{"compound": "GaAl7N8", "space_group": "Cm", "system": "Nb on Al's site, an ordered alloy, on the 4b site with 4 N neighbours at a mean 1.89 Å", "method": "DD-RSH-CAM", "distance from the Nb atom to its nearest neighbour, N (charge -1) [Å]": 2.08, "displacement of the Nb atom from the lattice site (charge -1) [Å]": 0.18}